Calculated properties

| crystal | symmetry | theory | remark | energy of mixing from BaSrTi2O6 and BaSrHf2O6 in the Amm2 structure [meV/atom] |
|---|---|---|---|---|
| orthorhombic BaSrHfTiO6 | #47 | PBEsol+U | doubtful: the cell and its end members may not have kept one structure | 10.90 |